Simulation summary

Calculations on K2Li4UO6 in P-3m1 with r2SCAN meta-GGA yield a m* of holes parallel to the (001) plane of 4.4 m₀ and a c-axis hole effective mass of 8.6 m₀.
With r²SCAN+rVV10, we obtain for Cs3Ca2Br7 in I4/mmm a NN Ca–Br separation of 2.82 angstrom and a NN Cs–Br separation of 3.55 angstrom.
With r2SCAN meta-GGA, we obtain for Nb4Ru5Ir in P-1 a calculated VBM–CBM gap of 0.00 eV.
Calculations on ThAu2P2 in P-3m1 with r2SCAN meta-GGA yield a m* of holes parallel to the (001) plane of 0.21 m₀ and a c-axis hole effective mass of 0.95 m₀.
With r2SCAN meta-GGA, we obtain for Y3Ni7Cu2 in R-3m a rigidity modulus of 52.6 GPa, an E of 140 GPa, a Poisson's ratio ν of 0.33, a mass per unit volume of 7.77 g/cm³, a bulk modulus (K) of 139 GPa and a universal anisotropy factor A_U of 0.26.
Calculations on EuIrIn4 in Pmma with r2SCAN meta-GGA yield a Eu-projected spin moment magnitude from a calculation with spin-orbit coupling of 6.78 μB.
Calculations on Cu5Ag2 in C2/m with r2SCAN meta-GGA yield an ε_1 at 633 nm of -11 and an ε″(633 nm) of 6.4.
Calculations on PmGdV2O8 in I-4m2 with HSE06 hybrid DFT (remark: 4f levels left out) yield a calculated VBM–CBM gap of 4.49 eV.
Calculations on Sc2HfAl9 in P4/mmm with r2SCAN meta-GGA yield a Hf quadrupolar coupling constant C_Q (absolute value) of 336 MHz and a highest NQR transition frequency for Hf of 71.9 MHz.
With r2SCAN meta-GGA, we obtain for LiRu2O4 in Pnma a V/N of 10.1 Å3/atom.
Calculations on Th(AsO4)Cl in C2/m with r²SCAN+SOC yield a spin-orbit-induced spin splitting in the valence band of 0.00 meV, a VB spin-splitting coefficient α of 0.00 eV Å, a conduction-band spin splitting Δ_c of 0.00 meV and a k-linear conduction-band spin-splitting coefficient of 0.00 eV Å.
With r2SCAN meta-GGA, we obtain for TiAl2 in I4_1/amd a small-sphere absorption in water over the 400–700 nm range of 15 μm²/μm³ and a small-sphere absorption in water over the 700–1350 nm range of 4.8 μm²/μm³.
Calculations on La3Cu2Zn2As4 in P-3m1 with r2SCAN meta-GGA yield an interband ε_2 at 0.5 eV of 5.1, an interband ε_2 at 0.75 eV of 2.9, an interband ε_2 at 1 eV of 4.8, an interband ε_2 at 1.25 eV of 9.9, an interband ε_2 at 1.5 eV of 15 and an interband ε_2 at 2 eV of 12.
Calculations on triplite-type Co2(PO4)F with r²SCAN+U yield a 2p orbital population per F atom (occupied states) of 5.7 and a centroid of the occupied F 2p PDOS (E_VBM = 0) of -4.08 eV.
Calculations on La4O4S3 in Amm2 with r2SCAN meta-GGA yield a Pugh ratio (K/G) of 2.25, a longitudinal speed of sound of 5.03 km s⁻¹, a transverse elastic wave velocity v_t of 2.65 km s⁻¹, an average speed of sound of 2.97 km s⁻¹, a Debye temperature of 325 K and a κ_L,min of 0.78 W/m·K.
Calculations on C12H10N2NiO4 in C2/c with r²SCAN+rVV10 yield a heat of formation of -0.31 eV atom⁻¹.
With r2SCAN meta-GGA, we obtain for K2CdZnF6 in Fm-3m a heat of formation of -2.76 eV atom⁻¹.
Calculations on C8H7KS2 in P2_1/c with r²SCAN+rVV10 yield an electron effective mass of 5.30 m₀.
Calculations on Sm5Pt2O12 in C2/m with r2SCAN meta-GGA (remark: 4f levels left out) yield a net magnetic moment excluding 4f moments of 1 μB per formula unit, a magnetisation excluding the 4f contribution of 0.043 T and a percentage spin polarisation at E_F without 4f moments of -93.
With r2SCAN meta-GGA, we obtain for La4Rh7As6 in Im-3m an EFG V_zz (La) of 15.9 ×10²¹ V/m², an EFG asymmetry parameter η at the La site of 0.00, a La quadrupolar coupling constant C_Q (absolute value) of 79.1 MHz, a highest NQR transition frequency for La of 16.9 MHz, an EFG V_zz (As) of 8.14 ×10²¹ V/m² and an EFG asymmetry parameter η at the As site of 0.00.
With r²SCAN+U, we obtain for FeInGaF6 in C2 an effective electron mass in the c direction of 0.42 m₀, a m_e*[010] of 0.59 m₀ and an effective mass of electrons along the crystallographic a axis of 0.60 m₀.
With r2SCAN meta-GGA, we obtain for TaNi12Si3 in P4/mmm an electronic density of states N(E_F) with SO coupling of 0.21 per eV per atom and an E_coh (SOC) of 5.17 eV atom⁻¹.
With r2SCAN meta-GGA, we obtain for Ti2Mn2CoIrSi2 in P-4m2 an E_coh (SOC) of 5.13 eV atom⁻¹.
With r²SCAN+rVV10, we obtain for Ag3BrCl3 in P2_1/m a resistivity × MFP, worst axis of 182 ×10⁻¹⁶ Ω m².
With r2SCAN meta-GGA, we obtain for LiGaGe in P6_3mc a colour parameter L* of 79, an a* coordinate in CIELAB color space of -3, a b* (CIELAB color) of -6 and a C* (CIELAB color) of 7.
With r2SCAN meta-GGA, we obtain for Pd2PtAl in I4/mcm an interband ε_2 at 0.5 eV of 67, an interband ε_2 at 0.75 eV of 40, an interband ε_2 at 1 eV of 26, an interband ε_2 at 1.25 eV of 24, an interband ε_2 at 1.5 eV of 27 and an interband ε_2 at 2 eV of 27.
Calculations on half-Heusler HfNiPb with HSE06 hybrid DFT yield a calculated lowest direct bandgap of 1.52 eV and a calculated direct band gap with SOC of 1.01 eV.
Calculations on La4PS3 in I4/mmm with r²SCAN+rVV10 yield a V/N of 25.8 Å3/atom.
With r2SCAN meta-GGA, we obtain for NbPtSi in Pnma a small-sphere absorption in water over the 400–700 nm range of 12 μm²/μm³ and a small-sphere absorption in water over the 700–1350 nm range of 4.2 μm²/μm³.
With r2SCAN meta-GGA, we obtain for NiGa2Al6 in Immm an EFG V_zz (Ni) of 1.15 ×10²¹ V/m², an EFG asymmetry parameter η at the Ni site of 0.18, a Ni quadrupolar coupling constant C_Q (absolute value) of 4.52 MHz, a highest NQR transition frequency for Ni of 2.27 MHz, an EFG V_zz (Ga) of -0.21 ×10²¹ V/m² and an EFG asymmetry parameter η at the Ga site of 0.97.
With r²SCAN+rVV10 shifted to the HSE06 gap, we obtain for BaEuI2Br2 in P2/c an optical absorption edge at 1 μm⁻¹ (direct transitions only) of 3.79 eV, a calculated absorption threshold measured from the band-gap energy of 0.11 eV, an optical absorption edge at 10 μm⁻¹ (direct transitions only) of 6.48 eV, an α_dir(589 nm) of 0.00 per μm and an ideal solar cell efficiency for a 0.5 μm thick absorber with direct absorption only of 0.3 %.
Calculations on CaCu4In in F-43m with r2SCAN meta-GGA yield a bulk modulus B of 98 GPa.